Compound & System & Theory & Remark & Principal ¹⁷⁷Hf hyperfine value (smallest in size) [MHz] & Principal ¹⁷⁷Hf hyperfine value (middle in size) [MHz] & Principal ¹⁷⁷Hf hyperfine value (largest in size) [MHz] \\
\hline
monoclinic HfO$_{2}$ & Lu–La defect pair (Lu$_\text{Hf}$–La$_\text{Hf}$), charge -1, spin 1/2, about C1 symmetry, nucleus: Hf with 7 O at 2.03 to 2.30 Å, 3.97 Å from the atom with the most spin & HSE06 & this charge is never the stable one; the isotropic part lacks core polarization & 3.45 & 3.53 & 12.9 \\